Simulation summary

Crystal, Space group, Case, Functional, Result
monoclinic Ag2HgGeSe3Te, Cm, -, PBEsol, formation energy from the elements -0.15 eV/atom
trigonal In2AlAs2Sb, P-3m1, "under biaxial strain of -1.5% in the (0001) plane, other dimensions fixed", MACE-MPA-0 (machine-learned potential), strain energy per atom 4.542 meV per atom; mean in-plane stress (negative in compression) -2.151 GPa